Calculated properties

Task: estimate the r2SCAN+rVV10 result for hexagonal PbHgSr (P6₃mc).
Answer: net moment 0.00 μB/atom

Q: What does DFT-r2SCAN give for a neutral Zn monovacancy in wurtz-kesterite SnZnLi₂Se₄ (μ_Zn at the Zn-rich limit)?
A: The defect formation energy is 3.50 eV.

Task: estimate the DFT-r2SCAN result for a neutral O monovacancy in tetragonal HgLiAsO₄ (I4̄) (μ_O at the O-rich limit).
Answer: defect formation energy 1.89 eV

Task: estimate the DFT-r2SCAN result for hexagonal Mn₆YGe₆ (P6/mmm).
Answer: net moment 0.00 μB/atom

Q: What does r2SCAN+rVV10 give for a neutral Se monovacancy in monoclinic Cu₂SiSe₃ (Cc)?
A: The change of the net moment by a vacancy is 0.00 μB.

Q: What does DFT-r2SCAN give for monoclinic RuZn₁₅O₁₂S₄ (Cm) (remark: the magnetic order is undecided)?
A: The largest atomic moment is 1.16 μB, the magnetisation is 0.05 T and the lead of parallel spins over the best other order is -5 meV per magnetic atom.

Task: estimate the r2SCAN+rVV10 result for triclinic Nb₁₅In₁₆AuO₄₈ (P1).
Answer: net moment 0.00 μB/atom

Q: What does DFT-r2SCAN give for double perovskite MoNiBa₂O₆ (Fm3̄m)?
A: The bulk modulus is 144 GPa.

Q: What does a calculation of effective masses (r2SCAN on HSE06's structure, without spin-orbit coupling) give for triclinic Ho₁₂Si₅S₂₈ (P1)?
A: The holes' distance to the next band at their edge is 0.10 eV.

Task: estimate the r2SCAN+U result for orthorhombic MoGd₃O₇ (P2₁2₁2₁).
Answer: net moment 0.00 μB/atom

Task: estimate the the study of adsorption in HSE06+D4 (starting from r2SCAN+rVV10's structures) result for the (010) surface of RbZnAuS2 (Cmme).
Answer: adsorption energy of CO by HSE06+D4 -0.29 eV

Task: estimate the DFT-r2SCAN result for monoclinic palladous sulfate (PdSO₄) (C2/c).
Answer: bulk modulus 26 GPa